Calculated properties

When K3BeF5 (I4/mcm) is calculated with r2SCAN shifted to the HSE06 gap, the E_onset (direct absorption, α = 1/μm) is 8.74 eV, the calculated E_onset − Eg is 0.10 eV, the E_onset (direct absorption, α = 10/μm) is 10.41 eV, the α at 589 nm (direct transitions only) is 0.00 per μm and the photovoltaic efficiency limit of a 0.5 μm film from direct optical transitions is 0.0 %.